compound & symmetry & system & functional & mean atomic volume [A^3/atom] \\
\hline
Mg$_{6}$S$_{3}$SeTe$_{2}$ & P31m & biaxially strained by -0.5% in the (0001) plane & PET-OMAD-S (machine-learned potential) & 26.2 \\
C$_{5}$Si$_{4}$Ti & R3m & - & PET-MAD-S 1.6 (machine-learned potential) & 10.9 \\
Fe$_{2}$HfMoSb$_{2}$ & R3m & biaxially strained by +1% in the (0001) plane & PBEsol & 17.3 \\
NbRu2IrO8 & Cmm2 & -1% uniaxial strain along [001] & LDA & 10.5 \\
CoO$_{2}$Pd delafossite & - & - & r2SCAN & 10.3 \\
Ni$_{3}$PtSi$_{4}$ & Cmc2$_{1}$ & - & PET-OMAD-S (machine-learned potential) & 12.7 \\
ordered Sn$_{0.5}$Ge$_{0.5}$O$_{2}$ & I$\bar{4}$ & - & PBE & 19.6 \\
GeSi2O6 & C2 & - & rigid-ion Morse (force field) & 13.7 \\